Computed values

* Sc₃Ni₄Si₄ (Immm), r2SCAN structure, axes a < b < c: HSE06 ballistic conductance per area (across the (001) plane) 0.259 ×10¹⁵ S/m², ballistic conductance per area (across the (100) plane) 0.343 ×10¹⁵ S/m², ballistic conductance per area (across the (010) plane) 0.221 ×10¹⁵ S/m², ballistic conductance per area (across the (110) plane) 0.319 ×10¹⁵ S/m², ballistic conductance per area (across the (101) plane) 0.335 ×10¹⁵ S/m², ballistic conductance per area (across the (011) plane) 0.230 ×10¹⁵ S/m²
* NbPtGe (Pnma), r2SCAN structure, axes b < a < c: PBEsol ballistic conductance per area (across the (001) plane) 0.391 ×10¹⁵ S/m², ballistic conductance per area (across the (100) plane) 0.365 ×10¹⁵ S/m², ballistic conductance per area (across the (010) plane) 0.367 ×10¹⁵ S/m², ballistic conductance per area (across the (110) plane) 0.363 ×10¹⁵ S/m², ballistic conductance per area (across the (101) plane) 0.380 ×10¹⁵ S/m², ballistic conductance per area (across the (011) plane) 0.363 ×10¹⁵ S/m²
* hcp Re (P63/mmc): RPBE (remark: not checked against measurements; the lattice has imaginary phonons at 295 K in one or more functionals) ballistic conductance per area (across the (0001) plane) 1.49 ×10¹⁵ S/m², ballistic conductance per area (across the (10-10) plane) 1.10 ×10¹⁵ S/m², ballistic conductance per area (across the (11-20) plane) 1.10 ×10¹⁵ S/m², ballistic conductance per area (across the (10-11) plane) 1.20 ×10¹⁵ S/m², ballistic conductance per area (mean over all planes) 1.23 ×10¹⁵ S/m²
* LiSrGe₂ (Pnma), r2SCAN structure, axes b < a < c: r2SCAN ballistic conductance per area (across the (001) plane) 0.108 ×10¹⁵ S/m², ballistic conductance per area (across the (100) plane) 0.287 ×10¹⁵ S/m², ballistic conductance per area (across the (010) plane) 0.306 ×10¹⁵ S/m², ballistic conductance per area (across the (110) plane) 0.283 ×10¹⁵ S/m², ballistic conductance per area (across the (101) plane) 0.250 ×10¹⁵ S/m², ballistic conductance per area (across the (011) plane) 0.288 ×10¹⁵ S/m²
* Hf2Pd (I4/mmm), r2SCAN structure: LAK ballistic conductance per area (across the (001) plane) 0.569 ×10¹⁵ S/m², ballistic conductance per area (across the (100) plane) 0.632 ×10¹⁵ S/m², ballistic conductance per area (across the (110) plane) 0.618 ×10¹⁵ S/m², ballistic conductance per area (across the (101) plane) 0.628 ×10¹⁵ S/m², ballistic conductance per area (across the (111) plane) 0.620 ×10¹⁵ S/m²
* La₁₀Si₈O₃ (P6/mmm), r2SCAN structure: r2SCAN + SOC ballistic conductance per area (across the (0001) plane) 0.203 ×10¹⁵ S/m², ballistic conductance per area (across the (10-10) plane) 0.187 ×10¹⁵ S/m², ballistic conductance per area (across the (11-20) plane) 0.187 ×10¹⁵ S/m², ballistic conductance per area (across the (10-11) plane) 0.212 ×10¹⁵ S/m²
* body-centered cubic Rb, r2SCAN structure: r2SCAN + SOC ballistic conductance per area (across the (001) plane) 0.285 ×10¹⁵ S/m², ballistic conductance per area (across the (110) plane) 0.283 ×10¹⁵ S/m², ballistic conductance per area (across the (111) plane) 0.284 ×10¹⁵ S/m²
* La₃Pd₄Si₄ (Immm), r2SCAN structure, axes a < b < c: LAK ballistic conductance per area (across the (001) plane) 0.269 ×10¹⁵ S/m², ballistic conductance per area (across the (100) plane) 0.479 ×10¹⁵ S/m², ballistic conductance per area (across the (010) plane) 0.453 ×10¹⁵ S/m², ballistic conductance per area (across the (110) plane) 0.464 ×10¹⁵ S/m², ballistic conductance per area (across the (101) plane) 0.477 ×10¹⁵ S/m², ballistic conductance per area (across the (011) plane) 0.451 ×10¹⁵ S/m²
* Sr₅Al₉ (R3̄m), r2SCAN structure: PBEsol ballistic conductance per area (across the (0001) plane) 0.158 ×10¹⁵ S/m², ballistic conductance per area (across the (10-10) plane) 0.366 ×10¹⁵ S/m², ballistic conductance per area (across the (11-20) plane) 0.371 ×10¹⁵ S/m², ballistic conductance per area (across the (10-11) plane) 0.364 ×10¹⁵ S/m²
* D022 NbPd₃: r2SCAN (remark: not checked against measurements) ballistic conductance per area (across the (001) plane) 0.452 ×10¹⁵ S/m², ballistic conductance per area (across the (100) plane) 0.591 ×10¹⁵ S/m², ballistic conductance per area (across the (110) plane) 0.634 ×10¹⁵ S/m², ballistic conductance per area (across the (101) plane) 0.563 ×10¹⁵ S/m², ballistic conductance per area (across the (111) plane) 0.614 ×10¹⁵ S/m², ballistic conductance per area (mean over all planes) 0.559 ×10¹⁵ S/m²
* LiRhAl₂ (Fm3̄m): LAK (remark: not checked against measurements) ballistic conductance per area (across the (001) plane) 0.898 ×10¹⁵ S/m², ballistic conductance per area (across the (110) plane) 0.885 ×10¹⁵ S/m², ballistic conductance per area (across the (111) plane) 0.899 ×10¹⁵ S/m², ballistic conductance per area (mean over all planes) 0.896 ×10¹⁵ S/m²
* skutterudite-type NiP₃, r2SCAN structure: r2SCAN ballistic conductance per area (across the (001) plane) 0.337 ×10¹⁵ S/m², ballistic conductance per area (across the (110) plane) 0.358 ×10¹⁵ S/m², ballistic conductance per area (across the (111) plane) 0.362 ×10¹⁵ S/m²
* ScAuGe (P6₃mc), r2SCAN structure: r2SCAN (remark: its Fermi surface is small, so slight doping could change this greatly) ballistic conductance per area (across the (0001) plane) 0.0465 ×10¹⁵ S/m², ballistic conductance per area (across the (10-10) plane) 0.0505 ×10¹⁵ S/m², ballistic conductance per area (across the (11-20) plane) 0.0499 ×10¹⁵ S/m², ballistic conductance per area (across the (10-11) plane) 0.0507 ×10¹⁵ S/m²
* PbNbS₂ (P6₃/mmc), r2SCAN structure: LAK ballistic conductance per area (across the (0001) plane) 0.134 ×10¹⁵ S/m², ballistic conductance per area (across the (10-10) plane) 0.361 ×10¹⁵ S/m², ballistic conductance per area (across the (11-20) plane) 0.342 ×10¹⁵ S/m², ballistic conductance per area (across the (10-11) plane) 0.364 ×10¹⁵ S/m²
* TiRuSi (Pnma), r2SCAN structure, axes b < a < c: r2SCAN + SOC ballistic conductance per area (across the (111) plane) 0.124 ×10¹⁵ S/m²
* YNiSn (Pnma), r2SCAN structure, axes b < a < c: PBEsol ballistic conductance per area (across the (111) plane) 0.475 ×10¹⁵ S/m²